Simulation summary

[r²SCAN] BiHf (space group P213, #198): energy of formation = -0.23 eV/atom
[r²SCAN] Sn9InLa2 (space group P4/mmm, #123): mean Bader basin volume (La) = 23.2 Å³, mean Bader basin volume (In) = 24.1 Å³, mean Bader basin volume (Sn) = 28.9 Å³